When B2 YIn (Pm-3m) is calculated with r2SCAN, the electronic DOS in a window of about ±0.4 eV centered on the Fermi energy is 0.535 states/eV per atom.
When a (100) slab of YTe$_2$ (P4/nmm) (19.7 Å thick) is calculated with optPBE-vdW, the WF is 5.40 eV.
We ran r2SCAN on CaRu2S4O2 (C2) (remark: doubtful: it includes the strain energy of another functional's geometry) and found that its energy relative to the composition-weighted average of CaRu$_2$O$_6$ and CaRu$_2$S$_6$ in their P$\bar{3}$1m forms is 110.4 meV atom⁻¹.
We ran HSE06 on a neutral Nb-site vacancy in ordered Ta$_{0.5}$Nb$_{0.5}$C (R3m) (periodic cell with 28 atoms) and found that its electronic DOS in a window of about ±0.4 eV centered on the Fermi energy is 0.188 states/eV per atom.
When a neutral Cd vacancy in CdGa2O4 (P-42m) (28-atom cell) is calculated with MS-B86bl, the cell spin magnetic moment is 2 μB and the largest local magnetic moment (spin contribution) is 0.406 μB.
When Pt$_2$ZrMg (Cmcm) is calculated with PBEsol, the atomic volume is 17.6 Å3/atom.
When a Te_Cl center in AuCl2K (P6_3/mmc) (1 in every 16 substituted) is calculated with revTPSS, the cell spin magnetic moment is 1 μB and the largest local magnetic moment (spin contribution) is 0.397 μB.
When a Ge dopant on a Cu site in copper(II) oxide (P4$_2$/mmc) (sublattice concentration 1/16) is calculated with r2SCAN, the electronic DOS in a window of about ±0.4 eV centered on the Fermi energy is 0.577 states/eV per atom.